DFT results

HSE06 hybrid DFT gives a Hf-on-Ti substitution in ilmenite cobalt titanium trioxide (1 of 8 replaced) a computed gap between filled and empty levels of 3.400 eV, a net spin moment of the cell of 24 μB and a largest spin moment on one atom of 2.605 μB.